{"formula": "Hf-Pt-Ga-Bi compound Hf2Pt2GaBi", "sg": "P-4m2", "xc": "PET-OMat-S+D3(BJ) (machine-learned potential)", "min. optical phonon freq. at Γ (imag. as negative) [cm^-1]": 90.85}
{"formula": "Pd-Pt-Cu compound Pd2PtCu5", "sg": "Cmmm", "xc": "EAM (force field)", "min. optical phonon freq. at Γ (imag. as negative) [cm^-1]": 67.01}
{"formula": "KBaBi", "sg": "F-43m", "xc": "CAM-B3LYP", "min. optical phonon freq. at Γ (imag. as negative) [cm^-1]": 81.38}
{"formula": "Th4N2Sb2SO", "sg": "C222", "xc": "MACE-MPA-0 (machine-learned potential)", "min. optical phonon freq. at Γ (imag. as negative) [cm^-1]": 38.64}